Simulation summary

MgNiAu$_{2}$ (space group P4/mmm); DFT (r2SCAN); total DOS at the Fermi energy calculated with SOC 0.25 per eV per atom
C$_{3}$H$_{7}$MnNO$_{7}$ (space group P2$_{1}$2$_{1}$2$_{1}$); r²SCAN+U+rVV10; energy above hull (E$_{hull}$) 227 meV per atom; density 1.90 g/cc
Zn$_{2}$In$_{2}$Sn (space group P2/m); DFT (r2SCAN); per-atom electron population of the occupied Zn(3d) states 10; normalized first moment of the occupied Zn 3d projected density of states about E$_{F}$ -7.79 eV; per-atom electron population of the occupied In(5s) states 1.5; normalized first moment of the occupied In 5s projected density of states about E$_{F}$ -4.67 eV; per-atom electron population of the occupied In(5p) states 2.1; normalized first moment of the occupied In 5p projected density of states about E$_{F}$ -3.64 eV
Cs$_{2}$MnV$_{2}$O$_{6}$Br$_{2}$ (space group Cmm2); r²SCAN+U; electron effective mass along [100] 10 mₑ; m$_{e}$*[010] 26 mₑ
Pd$_{2}$SnTe (space group P2$_{1}$/c); DFT (r2SCAN); formation energy from the elements -0.45 eV per atom
Ba4TiN4 (space group P-1); DFT (r2SCAN); modulus of rigidity (G) 17.7 GPa; Young's modulus 48.1 GPa; Poisson ratio 0.36; density 5.68 g/cc; bulk modulus B 52.4 GPa; elastic anisotropy index Aᵁ 3.5
Ca3InN3 (space group P21/c); DFT (r2SCAN); mean atoms-in-molecules (AIM) charge on Ca 1.43 e; mean atoms-in-molecules (AIM) charge on In 1.20 e; mean atoms-in-molecules (AIM) charge on N -1.83 e
Chevrel-phase TbMo$_{6}$S$_{8}$; DFT (r2SCAN); mean atoms-in-molecules (AIM) charge on Tb 2.01 e; mean atoms-in-molecules (AIM) charge on Mo 0.98 e; mean atoms-in-molecules (AIM) charge on S -0.99 e
Hf$_{2}$Ni$_{2}$Rh$_{4}$C (space group I4/mmm); DFT (r2SCAN) (remark: metallic, and in good metals electrons carry most of the heat); ratio of bulk to shear moduli (K/G) 2.37; P-wave velocity V$_{P}$ 5.42 km s⁻¹; sound velocity v$_{T}$ (shear mode) 2.81 km s⁻¹; average sound velocity 3.15 km s⁻¹; Debye temperature (Θ$_{D}$) 395 K; lower limit of lattice thermal conductivity 1.1 W/m·K
Ag3InTiTe4 (space group P-43m); hybrid DFT (HSE06); calculated E$_{g}$ 1.85 eV
Sr$_{6}$CuSb$_{2}$ (space group P-62m); r²SCAN+rVV10; formation energy from the elements -0.65 eV per atom
AgBiCr$_{4}$O$_{14}$ (space group I4); DFT (r2SCAN); effective mass of conduction electrons within the a–b plane 11 mₑ; electron mass parallel to the c-axis 24 mₑ